According to LAK with a full core hole on r²SCAN geometries, an O atom (neighbours Ga at 1.81 Å (which has 4 O), Ga at 1.92 Å (5 O), In at 2.12 Å (6 O)) in amorphous In-Ga-Zn oxide (In:Ga:Zn = 2:3:1) (defect-free, quenched sample 1, 1 eV broadening, energy scale calibrated to ZnO's measured peak) (remark: such values missed their lab check; a learned potential made the glass) has an onset energy of the oxygen K-edge NEXAFS spectrum at the 0.25 Mb level of 532.46 eV, an intensity-weighted mean energy of the O K-edge absorption (528–548 eV) of 538.69 eV, a X-ray absorption peak energy E<sub>p</sub> (O K edge, 1st of 4 peaks) of 534.0 eV, an E<sub>peak</sub> (O K-edge XAS, 2nd of 4 peaks) of 536.9 eV, an E<sub>peak</sub> (O K-edge absorption, peak 3 of 4) of 544.4 eV and a position of the 4th of 4 absorption peaks at the O K edge of 547.1 eV.

At the HSE level, Mg on Si's site next to Mg on Si's site in α-quartz SiO2 (P3221) (in its lowest form at each charge) (remark: the supercell may bias an open shell's anisotropy; depends on the cell's size; not checked against measurements) shows a CTL (-1/-2) referenced to the valence band edge, cell volume changed hydrostatically by -1.5% of 4.199 eV, a CTL (-1/-2) referenced to the valence band edge, cell volume changed hydrostatically by +1.5% of 4.246 eV, a (-1/-2) charge transition level above the VBM at +2% biaxial strain in the (001) plane of 4.415 eV and a (-1/-2) charge transition level above the VBM at +1% strain under uniaxial stress along [100], most favorable defect orientation of 4.231 eV.

At the ωB97X-D3(BJ) level, gas-phase Rh(Me-amd)(CO)<sub>2</sub> + Cl -> Rh(CH<sub>3</sub>NC(CH<sub>2</sub>)NCH<sub>3</sub>)(CO)<sub>2</sub> + HCl (Me-amd: N,N'-dimethylacetamidinate) shows a R_C–H (reacting bond in reactant 1) of 1.10 Å, a MBO(C–H) for the reacting bond in the first reactant of 0.94, a Hirshfeld charge of Rh in the first reactant of 0.22 e and a reaction-centre C charge in the first reactant by Hirshfeld partitioning of -0.10 e.

At the HSE06 ΔSCF level, a Ge atom (bonded to 4 Ge at 2.45 to 2.50 Å; 3.2 Å from the defect's centre; 2.0 Å into the Ge from the interface) at interstitial H (charge +1; 4.1 Å into the Ge from the interface) in a stack of GeO<sub>2</sub>/Ge(001) (remark: atoms' shifts narrowly missed their lab check; one small model of the interface) shows a Ge 2p core-level shift relative to the mean binding energy inside defect-free Ge of 0.36 eV.

At the rev-vdW-DF2 level, the reaction SiH3N(CH3)2* → N(CH3)2* + SiH3* on Si-terminated CoSi2(111) precovered with 3.6 N(CH3)2 per nm² (1.12 nm² cell) (remark: this method missed its lab check on clean surfaces' barriers; the barrier may be too high, as the path starts above the reactants' lowest state; the layer rearranges into a higher form than its reference, and a lower one may exist; the path may rise further; a lower path may have been missed; only an estimate, as no saddle converged) shows a forward barrier E<sub>a</sub>,fwd, referenced to the adsorbed reactant of 1.72 eV and a saddle-point energy with respect to the gaseous reactant of 1.28 eV.

According to TASK, H_i near the o-HfO<sub>2</sub>(100)/a-SiO<sub>2</sub> interface (4.0 Å into orthorhombic HfO<sub>2</sub> from interface 2, bonded to 1 O in charge state +1 and to 3 Hf in charge state -2) (remark: one site in one model; the H stays a proton, with its electrons on the stack's own atoms; its depth differs with its charge; the same calculation in HSE06 missed its lab check) has an effective correlation energy U_eff at charge state -1 of 4.24 eV.

At the r²SCAN+rVV10 level, a vacuum-separated ZrO<sub>2</sub> (100) slab containing 8 cation planes and constructed from the tetragonal structure (space group P42/nmc) (Miller indices referred to a 3.6 × 3.6 × 5.2 Å cell, 1 NH<sub>3</sub> adsorbed per 37 Å² surface cell on each side) (remark: not checked against measurements; it may have no barrier to the lower form; only metastable) shows an effective coordination number in cation layer 1 from the surface, averaged over both faces of 5.9, an effective coordination number in cation layer 2 from the surface, averaged over both faces of 6.85, an effective coordination number in cation layer 3 from the surface, averaged over both faces of 6.35 and an effective coordination number in cation layer 4 from the surface, averaged over both faces of 6.6.

According to rev-vdW-DF2, an ordered monolayer of the sulfonic acid C12H26O3S (R-SO3H → RSO3* + ½ H2, R = dodecyl) on clean tantalum (110) surface (1-molecule cell, 4.35 molecules/nm²) (remark: this kind of calculation missed its lab check; such tilts were far too large) has a chain tilt angle from the surface normal of 36 deg.

According to r²SCAN, a Ga atom (bonded to 4 O; 2.94 Å from the defect) at interstitial H (charge -1; as a hydroxyl; nearest metals Zn at 2.3 Å, Ga at 2.4 Å, Zn at 2.9 Å, Ga at 2.9 Å and Ga at 3.1 Å) in amorphous GaZnO_x (Ga/Zn = 2/1) (remark: such values missed their lab check; a learned potential made the glass; metals trap two of the electrons; includes a lasting rearrangement of the glass) has a ⁷¹Ga quadrupole coupling C_Q (eQV_zz/h) of 13.8 MHz and an asymmetry parameter η of the electric field gradient tensor of 0.75.

According to harmonic transition-state theory on r²SCAN+rVV10//rev-vdW-DF2, the reaction SiH2I2* → SiH2I* + I* on Ni-terminated δ-Ni2Si(100) (axes b < a < c) precovered with 2.9 CH2CHCH2 per nm² (1.05 nm² cell) (remark: the same calculation in rev-vdW-DF2 missed its lab check on clean surfaces' barriers; the layer rearranges into a higher form than its reference, and a lower one may exist; it may split as it lands; the barrier may be too high, as the path starts above the reactants' lowest state; the saddle has no imaginary mode on a rigid slab; the barrier may be too low, as DFT didn't follow the whole path) has a base-10 logarithm of the forward reaction rate constant in s⁻¹ at 200 °C of 3.0, a base-10 logarithm of the forward reaction rate constant in s⁻¹ at 300 °C of 4.6 and a base-10 logarithm of the forward reaction rate constant in s⁻¹ at 400 °C of 5.7.

According to HSE, Br incorporated on the O sublattice (Br<sub>O</sub>) in YAG (Y<sub>3</sub>Al<sub>5</sub>O<sub>12</sub>) (remark: a lower state may be missing; the host's gap may be too narrow; this method missed its lab check) has a transition level ε(2+/+) measured from the VBM of 1.03 eV and a transition level ε(2+/+) measured down from the CBM of 5.26 eV.

At the PBE0-D3(BJ)//ωB97X-D3(BJ) level, the gas-phase ligand exchange NbBr5 + BCl3 → NbBr4Cl + BBrCl2 (remark: not checked against measurements) shows an enthalpy of the singlet transition state for step 2 of 2 relative to the separated reactants at 298 K of 11.2 kJ/mol.

At the r²SCAN+rVV10 level, a single Co adatom on Cu(100) with Ir in a quarter of its top layer (remark: the adatom is partly embedded, or the surface buckles under it; probably depends on the cell's size; the added element's arrangement is assumed) shows an energy change on exchange with a surface atom of -0.140 eV.

According to HSE06 ΔSCF on r²SCAN+rVV10 geometries, an O atom (bonded to H and C; donating an H bond to O) of intact adsorbed acetic acid on hydroxylated m-HfO<sub>2</sub>(-111) with 2.3 terminal OH, 2.3 bridging OH and 2.3 H<sub>2</sub>O per nm² (at a coverage of 0.76/nm²) (remark: not checked against measurements; at best metastable, as a reacted form is lower) has an O 1s binding energy shift relative to O bonded to H and C in gas-phase AcOH of -2.06 eV.

At the r²SCAN+rVV10 level, the etch step (*N)2Si(OH)2 + H2O(g) + H2O(g) → (*N)Si(OH)3 + *NH + H2O(g) (H2O breaking the Si-N back bond, with a second H2O as the proton's relay; once the site has reacted with 1 H2O) on β-Si3N4(10-10) with 4.5 NH2 and 4.5 NH per nm² (1.32 nm² cell) shows a vibrational zero-point correction to ΔE‡ with respect to the pre-reaction adsorption complex of -0.09 eV, a ZPE correction to E<sub>TS</sub> (referenced to the separated reactants) of 0.10 eV, a ZPVE correction to ΔE<sub>coads</sub> of the two molecules in the pre-reaction state of 0.19 eV and a ZPE contribution to the overall reaction energy (reactants and products both separated) of 0.12 eV.

At the HSE level, Ru incorporated on the Sn sublattice (Ru<sub>Sn</sub>) in inverse spinel Zn<sub>2</sub>SnO<sub>4</sub> (#91) shows a maximum stable charge state of 1 e and a lower limit of the stable charge states of -1 e.